Computed values

Compound  System  Method  Remark  Result
elementary step CHNC(CH3)NC* + * → CNC(CH3)NC* + H* on Rh(111)  -  rev-vdW-DF2  not checked against measurements  reaction energy (each species adsorbed separately) -0.32 eV
amorphous Si2N2O  reaction Si-N + HF → Si-F + H-N of one molecule with one Si-N bond, at one 1.76 Å bond picked for a low product, with the attacked Si bonded to 2 O and 2 N, and the leaving N to 3 Si at angles of 116° and 130° to the bond  r2SCAN on r2SCAN+rVV10 geometries  the same calculation in r2SCAN+rVV10 missed its lab check on reaction energies; a learned potential made the glass; the molecule splits at another bond first; the attacked bond doesn't fully break  reaction energy (from the free gas and the empty glass, negative if favourable) -1.34 eV
elementary step CF3* + * → CF2* + F* on W(110)  -  optB88-vdW//rev-vdW-DF2  not checked against measurements  reaction energy (each species adsorbed separately) -0.94 eV
elementary step SiI2N(CH3)2* + * → SiIN(CH3)2* + I* on C54-TiSi2(111) with Si termination  -  rev-vdW-DF2  not checked against measurements  reaction energy (each species adsorbed separately) -0.06 eV
elementary step CH3Cl* + * → CH3* + Cl* on Ni(111)  -  RPBE//rev-vdW-DF2  not checked against measurements  reaction energy (each species adsorbed separately) -1.05 eV
elementary step CHCHCHO* + * → CHCHCO* + H* on Cu(111)  -  RPBE//rev-vdW-DF2  not checked against measurements  reaction energy (each species adsorbed separately) 0.53 eV
reaction Ru(chd)(CO)* → Ru(CO)* + chd* on Ru/Si-terminated CsCl-type RuSi(110)  chd: 1,3-cyclohexadiene  RPBE//rev-vdW-DF2  this method puts whole depositions too far uphill  reaction energy (each species adsorbed separately) 1.20 eV
amorphous SiO2 with 4.1 OH per nm²  reaction [C4H7O2]* + Hf(NMe2)4 → NMe2* + [C4H7O2]Hf(NMe2)3 (Hf(NMe2)4 = tetrakis(dimethylamido)hafnium) at a full inhibitor layer of butanoic acid (bound by nPrCOOH + OH* → C4H7O2* + H2O; 3.4 per nm²), less one molecule per cell,, 1.45 nm² cell  HSE06-D3(BJ)//r2SCAN+rVV10  not checked against measurements; one patch of a glass that a learned potential made; the slab has a lower form  reaction energy (from the separated reactants to the separated products) -0.39 eV
reaction MoCp(CO)2(NO)* + O* → Mo(CO)2(NO)* + cyclo[CH(O)CHCHCHCH]* on Mo(321)  -  optB88-vdW//rev-vdW-DF2  this method puts whole depositions too far uphill  reaction energy (each species adsorbed separately) 1.29 eV
splitting of chemisorbed AlHCl into adsorbed AlCl and a hydrogen adatom on Al-terminated θ-CuAl2(001)  -  r2SCAN+rVV10//rev-vdW-DF2  this method puts whole depositions too far uphill  reaction energy (each species adsorbed separately) 0.45 eV
the reaction CH3C(CH3)NC(CH3)N* → CH3C(CH2)NC(CH3)N* + H* on Al/Ni-terminated NiAl(110)  -  r2SCAN+rVV10//rev-vdW-DF2  not checked against measurements  reaction energy (each species adsorbed separately) 0.06 eV
reaction IrCp(CO)2* → IrCp(CO)* + CO* on Ir(111)  -  rev-vdW-DF2  this method puts whole depositions too far uphill  reaction energy (each species adsorbed separately) -0.35 eV
the reaction cyclo[C(CH2CH3)CH2CH2CHCHCH]* → cyclo[C(CH2CH3)CH2CHCHCHCH]* + H* on Ru(10-11)  -  rev-vdW-DF2  not checked against measurements  reaction energy (each species adsorbed separately) -0.65 eV
amorphous Si3N4 with 4.3×10¹⁴ cm⁻² NH2 and 4.3×10¹⁴ cm⁻² NH  reaction N-H* + Ti(NMe2)4 → N-Ti(NMe2)3* + HNMe2 (Ti(NMe2)4 = tetrakis(dimethylamido)titanium) at a full inhibitor layer of acetic acid (bound by AcOH + NH2* → C2H3O2* + NH3; 4.3 per nm²), less one molecule per cell,, 1.16 nm² cell  HSE06-D3(BJ)//r2SCAN+rVV10  not checked against measurements; its edge-sharing tetrahedra may be unusually reactive; one patch of a glass that a learned potential made; the slab has a lower form  reaction energy (from the separated reactants to the adsorbed products) -0.21 eV; reaction energy (from the separated reactants to the separated products) -0.78 eV
SiF2CH3* → SiFCH3* + F* step on the Ni-terminated δ-Ni2Si(100) slab (axes b < a < c)  -  optB88-vdW//rev-vdW-DF2  not checked against measurements  reaction energy (each species adsorbed separately) 0.65 eV
otherwise H-saturated Si(001)(2×1)  reaction CH3* + H* → CH4(g) (recombinative desorption) at neighbouring atoms of two dimers in one row (Si-CH3 and Si-H), 2.36 nm² cell  rev-vdW-DF2//r2SCAN+rVV10  not checked against measurements; a state with two lone dangling bonds may have a lower, spin-polarized form  reaction energy (to the separated products) 2.06 eV; reaction energy (to the adsorbed products, before desorption) 1.95 eV; desorption energy of the gaseous product 0.11 eV
amorphous SiOₓ with x = 1.5 (modelled as Si44O66)  reaction Si-Si + HF → Si-F + H-Si of one molecule with one Si-Si bond, at one 2.37 Å bond picked for a low product, with the attacked Si bonded to 3 O and 1 Si, and the leaving Si to 2 O and 2 Si at angles of 99°, 109° and 117° to the bond  PBE0-D3(BJ) on r2SCAN+rVV10 geometries  the same calculation in r2SCAN+rVV10 missed its lab check on reaction energies; the glass is a bond-switching model  reaction energy (from the free gas and the empty glass, negative if favourable) -1.70 eV